1. Zr3Ir2RhGa3 [P-62m]: rev-vdW-DF2 density of states N(E) averaged over approximately EF ± 0.2 eV 0.513 states/eV per atom
2. NTi₃Zn₂ [P4₁32], neutral H interstitial, 24 atoms per supercell: MS0 density of states N(E) averaged over approximately EF ± 0.4 eV 0.808 states/eV per atom
3. BCaFe [P4/nmm], neutral Ca self-interstitial, 24-atom cell, μi = μi(pure element): SCAN+rVV10 (remark: doubtful: it includes the strain energy of another functional's geometry) ΔEf 2.94 eV
4. MoS₅SeTa₂ [Cm]: LDA density of states N(E) averaged over approximately EF ± 0.2 eV 0.616 states/eV per atom